Simulation summary

ordered Ga0.8Al0.2As [#44], neutral As vacancy (VAs) (next to 1 Al and 3 Ga), 30-atom supercell, referenced to the pure elements; DFT-PBEsol (remark: doubtful); formation energy 3.30 eV
Si2CGe [#186], neutral Ge antisite on the C site (GeC), 32-atom supercell, referenced to the pure elements; PET-MAD-S 1.6 (machine-learned potential); formation energy 0.22 eV
ordered Zr0.5Ti0.5C [#166], neutral Ti antisite on the Zr site (TiZr), 28-atom supercell, referenced to the pure elements; revPBE (remark: doubtful: it includes the strain energy of another functional's geometry); formation energy -0.11 eV
Mg2SnSiN4 [I-4], neutral Si vacancy, 40-atom cell, from the pure elements; PET-OMat-S (machine-learned potential); formation energy 11.28 eV
ordered Ge0.5Si2.5N4 [#82], neutral N vacancy (VN) (next to 1 Ge and 2 Si), 28-atom supercell, referenced to the pure elements; SevenNet-0 (machine-learned potential); formation energy 3.63 eV
IrWO5 [Amm2], neutral W vacancy, 28-atom cell, from the pure elements; DFT-PBE (remark: doubtful); formation energy 8.54 eV
RuSeTe [#31], neutral Ru antisite on the Se site (RuSe), 24-atom supercell, referenced to the pure elements; DFT-PBEsol (remark: doubtful: it includes the strain energy of another functional's geometry); formation energy 3.53 eV
ordered SnS0.5Se1.5 [#2], neutral Se vacancy (VSe) (site 3 of 3), 24-atom supercell, referenced to the pure elements; PBE+D3(BJ); formation energy 1.38 eV